r2SCAN+rVV10 predicts that NbO4SeF [C2/c, No. 15] has a density of 4.47 g/cm^3, a formation energy with respect to competing phases of 30 meV atom⁻¹ and an E_coh per atom of 5.18 eV/atom.